Q: What does r2SCAN+D3(BJ) give for a vanadium atom occupying a Ti lattice site in TiHfSe<sub>3</sub>Te (space group P2<sub>1</sub>/m) (1 out of 4)?
A: The a-axis lattice constant is 6.417 angstrom, the unit cell dimension b is 3.696 angstrom, the c is 12.46 angstrom, the average nearest-neighbor distance at the 6-coordinate dopant site is 2.576 angstrom and the ΔV<sub>atom</sub>/V<sub>atom</sub> is -1.219 %.

Task: estimate the HSE06 result for a Sr atom occupying a Ba lattice site (10-fold site) in Ba<sub>4</sub>OBr<sub>6</sub> (space group P6<sub>3</sub>mc) (1 out of 16).
Answer: a-axis lattice constant 10.38 angstrom, c 7.974 angstrom, mean distance between the dopant and the closest atom 2.391 angstrom and ΔV<sub>atom</sub>/V<sub>atom</sub> -0.622 %

Task: estimate the PET-OMAD-S (machine-learned potential) result for Sn<sub>7</sub>InAu<sub>4</sub>Pd<sub>2</sub> (space group P1).
Answer: bulk elastic modulus 75 GPa

Task: estimate the PBEsol result for RhNiCoPdO<sub>6</sub> (space group R3) (remark: doubtful: two programs disagree under PBEsol).
Answer: formation energy -0.81 eV atom⁻¹